Computed values

V_O with NH added, near the amorphous HfO2/amorphous In2O3 interface, 5.4 Å deep in a-HfO2, measured from interface 1 by TASK (remark: one site in one model; the passivant doesn't stay bonded at the defect; includes a wider rearrangement of the stack; an unsure charge correction; its depth differs with its charge; the same calculation in HSE06 missed its lab check) => thermodynamic charge-state transition energy (+6/+4) measured from the valence band top of amorphous In2O3 0.54 eV, thermodynamic charge-state transition energy (+6/0) measured from the valence band top of amorphous In2O3 0.70 eV, thermodynamic charge-state transition energy (+4/0) measured from the valence band top of amorphous In2O3 0.79 eV
clean MgO(100) surface, one impact of a neutral 35 eV Ar atom, incident along the normal, aimed at a point 0.1 Å from the middle of the widest gap between the top atoms, on a line that passes 1.40 Å from O at the top and 1.45 Å from Mg at the top, slab at 0 K, at the moment of the greatest force on the projectile by r2SCAN molecular dynamics (remark: the total energy wasn't well conserved; one trajectory, not a mean) => projectile kinetic energy 16.37 eV
amorphous oxide with a metal composition of In:Ga:Zn = 10:1:1, O atom (bonded to 3 In and 1 Zn; 3.05 Å from the defect) at an O vacancy (charge +2; the missing O was bonded to 2 In and 1 Ga; nearest metals Ga at 2.1 Å, In at 2.4 Å, In at 2.4 Å, Zn at 2.9 Å and In at 3.5 Å) by r²SCAN (remark: not checked against measurements; a learned potential made the glass; without the cell's charged background, about 0.2 eV higher per unit of positive charge; with the core hole its sign may differ) => initial-state contribution to the O 1s binding energy shift from the average over O atoms in the defect-free film -0.45 eV, initial-state chemical shift of the O 1s XPS binding energy from the same atom's defect-free value -0.19 eV
MgZn7Se8 [F-43m], Cr dopant on a Zn site (Cr_Zn), ordered alloy, 4-fold Se-coordinated 4b site, mean host bond length 2.47 Å, optimal growth conditions for incorporation on this site, μ(Cr) = 0 eV and μ(Zn) = -0.23 eV with respect to the elements by r2SCAN with HSE06 band edges (remark: not checked against measurements) => E_form at the VBM (q = +2) -0.09 eV, E_form at the VBM (q = +1) 0.02 eV, E_form at the VBM (q = 0) 0.86 eV, E_form at the VBM (q = -1) 2.95 eV, defect formation energy with EF halfway between the VBM and CBM 0.86 eV
fluorinated bixbyite In2O3(111), with 3.4 F per nm², ligand transfer F* + In(CH3)3 → CH3* + InF(CH3)2, which hands CH3 to a top In atom (originally bonded to 3 O and 3 F), 1.78 nm² cell by r2SCAN+rVV10 => interatomic C-In distance in the activated complex (bond made by the reaction) 2.88 Å, interatomic In-F distance in the activated complex (bond made by the reaction) 2.43 Å, r(In-C) at the TS, bond broken 2.22 Å, length of the shortest of 3 scissile F-In bonds in the transition-state geometry 2.21 Å, length of the longest of 3 scissile F-In bonds in the transition-state geometry 2.73 Å, lower bound on the barrier's imaginary frequency along the reaction coordinate at the transition state 92 cm⁻¹
Ga2O3 with an amorphous structure, Ga atom (neighbours O at 1.82, 1.86, 1.86 and 1.87 Å; nearest metal Ga at 3.11 Å; 4.95 Å from the defect) at an O vacancy with one H 2.1 Å away (charge 0; as H on metal; the missing O was bonded to 3 Ga; the metals nearest to the vacant site are Ga at 1.1 Å, Ga at 1.8 Å, Ga at 3.0 Å, Ga at 3.5 Å and Ga at 3.7 Å) by HSE06 on r2SCAN geometries (remark: a learned potential made the glass; this form is never the stable one in HSE06) => s contribution to the local spin moment in the PAW sphere 0.001 electrons, p component of the local spin magnetization in the PAW sphere 0.001 electrons, d component of the site-projected spin magnetisation (PAW sphere) 0.000 electrons
OH-terminated α-cristobalite SiO2(101), 4.9 single SiOH/nm², reaction O-InMe(dmp)* + O3 → O-In(dmp)(OOOMe)* (oxidant's insertion; following O-H* + InMe2(dmp) → O-InMe(dmp)* + CH4; the grafted In is bonded to one O of the surface; dmp = 3-dimethylaminopropyl), periodic surface cell, 1.63 nm² by rev-vdW-DF2//r2SCAN+rVV10 (remark: not checked against measurements; an electron probably moves on adsorption; the surface has already gained unpaired spins) => adsorption energy before reaction, E(adsorbed) − E(separated) -0.39 eV
cobalt (Co) [P6_3/mmc], hydrostatic tensile loading by r²SCAN => mean stress σm in hydrostatic tension at 0.8% mean normal strain 5.12 GPa, mean stress σm in hydrostatic tension at 2% mean normal strain 11.8 GPa, mean stress σm in hydrostatic tension at 4% mean normal strain 20.2 GPa, mean stress σm in hydrostatic tension at 6% mean normal strain 26.3 GPa
monoclinic hafnium oxide, defect pair of an O self-interstitial and a Zr dopant on a Hf site (O_i–Zr_Hf), charge -1, spin 1/2, about C1 symmetry, nucleus: O with 3 Hf at 2.05 to 2.10 Å, 4.44 Å from the atom with the most spin by HSE (remark: this charge is never the stable one) => isotropic ¹⁷O HFCC -5.04 MHz, A_dip(¹⁷O) (A∥ = A_iso + 2A_dip) -3.01 MHz, nuclear quadrupole coupling constant of ¹⁷O -0.85 MHz, nuclear quadrupole coupling asymmetry η 0.83, Voronoi spin population of the atom 0.017 electrons, atomic s spin population ρs (PAW sphere) 0.001 electrons
ZnTe [F-43m], Sb on Zn's site, charge +1, no free-carrier scattering, 1e20 defects/cm³ by r2SCAN + T-matrix and Boltzmann transport (remark: this method missed its lab check on dopants that give free carriers) => κ_lat at 300 K with the defects modeled as pure mass disorder 16.3 W m-1 K-1
amorphous-phase Ta2O5, reaction Ta-O + H2S → Ta-SH + H-O of one molecule with one Ta-O bond, initial state with the molecule next to one representative site: d(Ta–O) = 2.02 Å, ∠Ta–O–Ta = 167°, attacked Ta neighbors 6 O, leaving O neighbors 2 Ta by r2SCAN+rVV10 (remark: a learned potential made the glass; other bonds change too) => separation between the Ta under attack and the departing O 2.01 Å, Ta(attacked)–S(molecule) distance 3.55 Å, separation between the incoming molecule's S and the transferred H 1.34 Å, distance d(O–H) between the leaving and transferred atoms 3.14 Å
monoclinic zirconia [P2_1/c], Pt dopant on a Zr site (Pt_Zr), N↑ − N↓ equivalent to 0 μB at q = 0 and 1 μB at q = -1 by HSE (remark: one charge is never the lowest (negative U); the host also self-traps holes; such energies were too low in their lab check) => Eem for hole capture at q = -1 (vertical, if radiative) 1.83 eV, vertical photoionization energy for hole emission from charge state 0 4.73 eV